DFT results

ωB97X-D3(BJ) run on protolytic elimination of CH4 from Sn(CH3)I3 + HI to form SnI4 in the gas phase finished: Sn-I distance (new bond in the first product) = 2.62 Å, Sn-I Mayer bond order (new bond in the first product) = 1.08, Hirshfeld charge on the Sn in the first product = 0.29 e, H-C distance (new bond in the second product) = 1.10 Å, H-C Mayer bond order (new bond in the second product) = 1.00
r2SCAN with HSE06 band edges run on tetragonal ordered In0.5Al0.5P [P-4m2], Pb_In (remark: this method missed its lab check on levels) finished: zero phonon line (hole capture at charge 0) = 1.43 eV, relaxation energy (hole capture at charge 0) = 0.21 eV, mean phonon energy (hole capture at charge 0) = 37 meV, lower bound on the Huang Rhys factor (hole capture at charge 0) = 5.6, classical barrier to nonradiative capture (hole capture at charge 0) = 1.79 eV, emission width at 300 K (hole capture at charge 0) = 0.26 eV
r2SCAN run on cubic intermetallic Nb3Al [Pm-3n], isolated 0.98 nm thick (100) slab, 7-atomic-layer film at 300 K, mixed Al–Nb termination at each surface, current flow along the less conducting <100> direction in the film plane, from atomic-sphere projection weights (remark: magnetic here, unlike the bulk, perhaps spuriously; functionals differ widely on its moments) finished: share of the ballistic conductance (layer 7 from the top, Al/Nb) = 22.6 %
r2SCAN run on monoclinic HfO2, S_O–Mg_Hf pair, charge +4, at a 3-fold site of O, C1 symmetry, local vibrational mode: the highest of 2 finished: share of the mode's kinetic energy (on the defect's S) = 0.37, share of the mode's kinetic energy (on an O 1.52 Å from the defect's S, the higher in share of 2 such) = 0.34, share of the mode's kinetic energy (on an O 1.52 Å from the defect's S, the lower in share of 2 such) = 0.26
r2SCAN+rVV10 on rev-vdW-DF2 geometries run on clean AlN(10-10) surface, ordered monolayer of the phosphonic acid C2H7O3P (R-PO(OH)2 → RPO3H* + H*, R = ethyl, H* on a surface anion), areal density 2.59 nm⁻², 2-molecule supercell (remark: not checked against measurements; protons moved, so the layer isn't quite the equation's product) finished: reaction energy per molecule (from the uncoated surface and the gas, negative if favourable) = -6.99 eV
r2SCAN+rVV10 run on hydroxylated anatase TiO2(001), with 4.7 terminal OH per nm², surface Ti atom (bonded to 4 O, and to O of the adsorbate; 1.5 Å below the adsorbate-free surface's top heavy atom) beside reacted acetone (turned into C3H7O2 (with OH from the slab, on Ti)), coverage 0.78 per nm² (remark: the real surface's full reconstruction is left out; other products may be lower) finished: shortest bond length Ti-O = 1.77 Å, longest bond length Ti-O = 2.04 Å, bond length Ti-O (to the adsorbate) = 1.82 Å
LAK on r2SCAN geometries run on In-Zn-O in the amorphous phase (In:Zn at. ratio 1:2), H atom (of a hydroxyl; nearest O at 0.993 and 1.74 Å; its O has Zn at 2.07 Å (which has 5 O), In at 2.25 Å (5 O), In at 2.26 Å (4 O)) at interstitial H (charge -1; as a hydroxyl; nearest metals Zn at 2.4 Å, Zn at 2.4 Å, Zn at 2.4 Å, Zn at 2.4 Å and In at 2.5 Å) (remark: such values missed their lab check, which had only other elements; a learned potential made the glass; it may ionize in a larger cell; metals trap two of the electrons, and in HSE06 such forms are almost never as stable as charge +1) finished: quadrupole coupling C_Q of ²H = 0.205 MHz, field-gradient asymmetry η = 0.01
r2SCAN on HSE06 geometries run on alpha-quartz SiO2 [P3221], Sn_Si–Hf_Si pair, charge -1, spin 1/2, about C1 symmetry, nucleus: Si with 4 O at 1.59 to 1.64 Å, 3.03 Å from the atom with the most spin (remark: a lower, rearranged state exists; the isotropic part lacks core polarization) finished: isotropic ²⁹Si hyperfine coupling a = 6.96 MHz, axial ²⁹Si hyperfine coupling b (A∥ = a + 2b) = -0.51 MHz